Simulation summary

transition-state theory on rev-vdW-DF2//r²SCAN+rVV10 predicts that the reaction SiH2Cl* → SiHCl* + H* (decomposition of an adsorbed fragment; the group's H moves to a surface Si atom that is three or more bonds from its site, and its Si atom bonds to a surface Si atom that is two bonds from its site) at the two atoms of one dimer (Si-SiH2Cl and Ge-Cl) on otherwise clean silicon (001)-(2×1) surface (2.36 nm² slab cell) (remark: r2SCAN+rVV10 missed its lab check on barriers; a bare dimer is flat rather than buckled in some state; a spin crossing wasn't calculated; its electronic state is in doubt) has a log10 k (k in s⁻¹) at 400 °C of 5.9, a log10 k (k in s⁻¹) at 600 °C of 7.5, a log10 k (k in s⁻¹) at 800 °C of 8.5 and a log10 k (k in s⁻¹) at 1000 °C of 9.2.
r2SCAN gives Ir substituted at the Ta position in non-crystalline Ru37Ta37N26 (average over sites) (remark: not checked against measurements; a learned potential made the glass; only 2 sites gave a value) a substitutional formation energy referenced to bulk Ir and bulk Ta of 1.91 eV.
HSE06 predicts that vanadium incorporated on the B sublattice in boron nitride (No. 216) (lowest formation energy configuration for each q) (remark: not checked against measurements) has a principal value of the isotropic elastic dipole tensor, P, for q = 0 (positive = expansive) of 27.5 eV.
r²SCAN on RPBE geometries predicts that N interstitial at the 1/2⟨111⟩ screw dislocation in iron (No. 229) (b = 1/2⟨111⟩, line direction ⟨111⟩, defect spacing of 7.4 Å along the line) (remark: this method missed its lab check; functionals differ widely in iron; may be wrong, to judge by measurements) has a segregation energy to the dislocation, sign chosen so that positive means attraction of 0.19 eV.
rev-vdW-DF2 gives the band of the antisymmetric stretch of H bonded to two Si (one mode per cell) at the reacting site after the step Cl* + H* → HCl(g) (with both atoms from the first of two neighbouring top atoms that aren't dimerised (SiH-Cl and SiH-H); each site atom also has an outer H) on otherwise H-covered Ge(001)-2×1, with its top layer of Si (lateral cell size 2.6 nm²) (remark: the product may have lower forms) a harmonic frequency of 1554 cm⁻¹.
B2GP-PLYP-D3(BJ)//ωB97X-D3(BJ) gives the gas-phase EI fragmentation CHF2 + e⁻ → [CF2]⁺ + H + 2e⁻ (remark: not checked against measurements) a 0 K thermochemical threshold energy of 14.02 eV.
HSE06 ΔSCF on r²SCAN geometries gives an O atom (neighbours Ga at 1.83 Å (which has 4 O), In at 2.11 Å (5 O), In at 2.14 Å (5 O)) in amorphous In-Ga-Zn oxide (In:Ga:Zn = 4:2:3) (defect-free, quenched sample 2) (remark: not checked against measurements; a learned potential made the glass) an O 1s core-level binding energy shift relative to the O average in the defect-free film of -0.27 eV.
transition-state theory on rev-vdW-DF2//r²SCAN+rVV10 gives the reaction [C6H6N]* + Mo(CO)6 → [C6H6N]Mo(CO)5* + CO at a full inhibitor layer of aniline (bound by aniline + OH* → C6H6N* + H2O; 4.5 per nm²) on amorphous Al2O3 with 7.2 OH/nm² (10 Pa gas pressure, 1.11 nm² cell) (remark: not checked against measurements; from a constrained structure, not a true saddle; one patch of a glass that a learned potential made; the slab has a lower form; with estimated vibrations) an Arrhenius activation energy Ea with the adsorbed state as initial state, T = 250 °C of 6.16 eV, a log10 of the rate constant from the adsorbed state in s⁻¹ at 250 °C of -47.1 and a log10 γ (γ = reaction probability per collision) at 250 °C of -61.9.
rev-vdW-DF2 predicts that CH3CC(ads) on Al3Ti(110) with Al termination has a Bader charge on the adsorbate (net) of -2.81 e, a work function change upon adsorption at one adsorbate per 1.4 nm² of -0.17 eV and a highest harmonic wavenumber of the adsorbate of 2971 cm⁻¹.
r²SCAN+rVV10//rev-vdW-DF2 gives iridium tetrafluoride (No. 43) (remark: not checked against measurements; open d shells are described poorly without a U) a Gibbs free energy of formation at 200 °C from solid Ir and F2 gas at 1 bar (harmonic approximation) of -1.266 eV per atom, a Gibbs free energy of formation at 300 °C from solid Ir and F2 gas at 1 bar (harmonic approximation) of -1.203 eV per atom and a Gibbs free energy of formation at 400 °C from solid Ir and F2 gas at 1 bar (harmonic approximation) of -1.140 eV per atom.
r²SCAN+rVV10 predicts that iPrOH adsorbed on bare anatase TiO2(101) (molecular adsorbate, areal density 0.86 nm⁻²) has an E_def,surf of 0.23 eV, an adsorbate strain energy (distortion/interaction analysis) of 0.04 eV, an interaction energy of the deformed adsorbate and surface of -1.56 eV and a non-local van der Waals contribution to the adsorption energy of -0.29 eV.
PBEsol predicts that layered hexagonal (held flat) AlN with Ca on 16.7% of the cation sites and Zr on 16.7% of the cation sites (stress-free, one quasi-random Al32Ca8Zr8N48 cell) (remark: not checked against measurements) has a lattice parameter a of 3.488 Å and a c of 4.398 Å.
HSE06 predicts that an O vacancy near an interface of the Hf0.5Zr0.5O2/SiO2/Si(001) stack (2.8 Å into the amorphous Hf0.5Zr0.5O2 from interface 3, the second interface of SiO2 with Hf0.5Zr0.5O2, at a site bonded to 1 Hf + 3 Zr) (remark: one site in one model; the defect moves or rebonds away from this site; a lower structure may be missing; this method missed its lab check; includes rebonding) has a mass-weighted atomic displacement on charge capture or emission, ΔQ (+2/0) of 14.5 amu^½ Å.
HSE06 on r²SCAN geometries gives an O atom (bonded to 1 In, 1 Ga and 2 Zn; 3.69 Å from the defect) at an O vacancy holding one H (charge +1; as H on metal; the missing O was bonded to 2 In and 2 Ga; nearest metals Ga at 1.8 Å, In at 2.1 Å, Ga at 2.3 Å, In at 2.5 Å and In at 3.6 Å) in amorphous InGaZnO4 (cooled at 270 K/ps) (remark: such values missed their lab check; a learned potential made the glass) a C_Q(¹⁷O) of 2.75 MHz.
rev-vdW-DF2 gives the reaction Ru(cyclo[C(CH(CH3)2)CHCHC(CH2)CHCH])* → Ru* + cyclo[C(CH(CH3)2)CHCHC(CH2)CHCH]* on Ru(0001) a Ru–C distance in the transition state, breaking bond of 2.15 Å, a ν‡ (magnitude of the imaginary frequency, fixed slab) of 66 cm⁻¹, a q_ads(TS), net Bader charge of -0.49 e and a ZPE(TS) − ZPE(reactant state) of -0.03 eV.
r²SCAN+rVV10//rev-vdW-DF2 gives MoF/t-MoSi2(112) (Si-terminated) (remark: the same calculation in rev-vdW-DF2 missed its lab check; some starts fell apart, so it may be short-lived) an E_f [reference phases: Mo(s), HF(g), H2(g)] of -1.26 eV.
r²SCAN-D4//PBE0-D3(BJ) gives the gas-phase reaction MnF3 → MnF2 + F a bond dissociation enthalpy, ΔH_298 of 352.1 kJ/mol.
r²SCAN on r²SCAN+rVV10 geometries predicts that a Pca2_1 ZrO2 (011) slab in vacuum (8 cation layers) (bulk P along [001], HF surface density of 1 per 38 Å² on each of the two faces) (remark: not checked against measurements; includes the effect of the field from its faces' net charge; it may have no barrier to the lower form; only metastable) has a surface excess energy per unit area relative to the parent crystal and gaseous HF at 0 K, averaged over both sides of 0.645 J m⁻² and a total energy referenced to the bulk monoclinic (P21/c) crystal and isolated HF molecules at T = 0 K of 240.3 meV per cation.
ωB97X-D3(BJ) gives the Si(CH3)3 + HCl abstraction channel of the gas-phase H + SiCl(CH3)3 reaction a Δ‡S at 298 K and 1 bar (doublet PES, referenced to separated reactants) of -89.9 J/(mol K) and a zero-point energy of the doublet transition state relative to the separated reactants of 10.9 kJ/mol.
r²SCAN+rVV10 with its own Born charges and ε∞ predicts that BaSnO3 perovskite ((110) film at +2% biaxial strain, space group Cmmm, pseudocubic axes a ≤ b, single domain at 0 K and fixed strain) (remark: not checked against measurements) has an a-axis static dielectric constant of 17.9, a static relative permittivity along the b axis of 18.4 and a total (ionic + electronic) dielectric constant in the c direction of 21.2.
HISS predicts that an O vacancy near an interface of the HfO2/SiO2/Si(110) stack (1.0 Å into the amorphous SiO2 from interface 2, the first interface of SiO2 with HfO2, at a site bonded to 2 Hf + 1 Si) (remark: one site in one model; shallow levels aren't counted; includes a wider rearrangement of the stack) has a stable charge state at the Si VBM of 2 e and a stable charge state with the Fermi level at the conduction band minimum of Si of 0.00 e.
rev-vdW-DF2 gives the reaction SiCl2N(CH3)2* → SiClN(CH3)2* + Cl* on Si-terminated NbSi2(10-12) (remark: this method missed its lab check) an intrinsic activation energy of the surface step, from the adsorbed reactant of 0.50 eV.
scalar-relativistic r²SCAN predicts that an isolated system of one neutral phosphorus atom and one neutral niobium atom (lowest electronic state found, unrestricted calculation) has a net number of unpaired electrons at 1.1 Å of 2, a net number of unpaired electrons at 1.3 Å of 4, a net number of unpaired electrons at 1.4 Å of 4, a net number of unpaired electrons at 1.5 Å of 2, a net number of unpaired electrons at 1.6 Å of 2 and a net number of unpaired electrons at 1.8 Å of 2.
PBEsol gives planar-constrained hexagonal h-AlN with 8.33% of the cations replaced by Gd (lattice-matched in plane to wurtzite (0001), biaxially strained by -2%, one SQS supercell (Al44Gd4N48)) (remark: not checked against measurements) a total energy relative to the wurtzite-structure film of 541.1 meV per formula unit.